{"compound": "Ag3Cu3Sn2", "space_group": "Amm2", "system": "+1% biaxial strain in the (010) plane", "method": "DFT (PBE)", "atomic volume [Å³/atom]": 17.3}
{"compound": "NiAuSn₈", "space_group": "C222", "system": "under biaxial strain of +1.2% in the (100) plane", "method": "DFT (PBE)", "density of states within about 0.2 eV of the Fermi energy [states/eV per atom]": 0.398}
{"compound": "LuY", "space_group": "R-3m", "method": "SevenNet-l3i5 (machine-learned potential)", "atomic volume [Å³/atom]": 30.8}
{"compound": "TaNbCN", "space_group": "Pm", "method": "PW91", "density of states within about 0.2 eV of the Fermi energy [states/eV per atom]": 0.555}
{"compound": "HfTi4S3Se7", "space_group": "P3m1", "method": "r2SCAN meta-GGA", "density of states within about 0.4 eV of the Fermi energy [states/eV per atom]": 0.190}
{"compound": "CsZnAs3O6", "space_group": "R3", "method": "DFT (PBEsol)", "E_f [eV/atom]": -1.30}
{"compound": "K₅TeCl₃", "space_group": "P-62m", "method": "HSE06 hybrid DFT", "theoretical minimum vertical band gap [eV]": 1.272}
{"compound": "TiO₂", "space_group": "P3₁21", "system": "[1-100] axis strained uniaxially by +0.8%", "method": "DFT-LDA", "theoretical band-gap energy [eV]": 3.36, "experimental value": "unstrained TiO2 (phase not stated): band gap = 3.0 eV (bulk)"}